We ran TM on FeCeSrBaO6 [F-43m] and found that its V/N is 14 A^3/atom. When La6GeTe3S2 [C2/m] (uniaxial [010] strain of -1.2%) is calculated with HSE06 hybrid DFT, the V/N is 30 A^3/atom. When Si4Ge3Sn [Pmm2] (+3% isotropic strain within the (010) plane) is calculated with r2SCAN meta-GGA, the V/N is 24 A^3/atom. We ran rev-vdW-DF2 on Ge2SeTe [R3m] (R3m-type order, 40% pairs of dissimilar atoms) and found that its V/N is 27 A^3/atom.